With HSE06 on r2SCAN+rVV10 geometries, we obtain for cubic rocksalt (B1) Al0.67Sc0.33N with 2.08% indium substitution on the cation sublattice (unstressed, disorder represented by a single Al31Sc16InN48 quasirandom cell) (remark: the same calculation in r2SCAN+rVV10 missed its lab check) a ΔE vs. wurtzite (B4) of 124.4 meV per formula unit.
With r2SCAN, we obtain for In-substituted AlN in the layered hexagonal phase, kept flat, with In at 33.3% cation-site occupancy (unstressed, disorder represented by a single Al32In16N48 quasirandom cell) (remark: not checked against measurements) a ΔE vs. wurtzite (B4) of 355.7 meV per formula unit.
Calculations on layered hexagonal (held flat) Ga0.75Sc0.25N with B on 8.33% of the cation sites (stress-free, one quasi-random Ga32Sc12B4N48 cell) with PBEsol (remark: not checked against measurements) yield a ΔE vs. wurtzite (B4) of 237.0 meV per formula unit.
Calculations on layered hexagonal (held flat) AlN with Zn on 12.5% of the cation sites and Zr on 12.5% of the cation sites (stress-free, one quasi-random Al36Zn6Zr6N48 cell) with LDA (remark: not checked against measurements) yield a ΔE vs. wurtzite (B4) of 134.6 meV per formula unit.